| Compound | Case | Method | Remark | Reaction energy (final less initial state) [eV] |
|---|---|---|---|---|
| a Si dangling bond (backed by three C) near the interface of SiO2 on the polar faces of 4H-SiC (model 3) | 0.6 Å into the 4H-SiC from interface 1, the Si face, (0001), of 4H-SiC against SiO2, total charge 0, reaction: Si• + H2O → Si-OH + H | HISS | one path at one site in one model; the released atom ends up bonded, not free; not checked against measurements | -2.60 |